regular Ge-Ge bond + 2 H, GeO<sub>2</sub>/Ge(001) interface, model 2, 0.0 Å into the Ge from interface 1
functional: DFT-HSE06
remark: one site in one model; a metastable level; the passivant doesn't stay bonded at the defect; the defect moves or rebonds away from this site; this method missed its lab check
transition level above valence band of Ge (+2/+1): 0.11 eV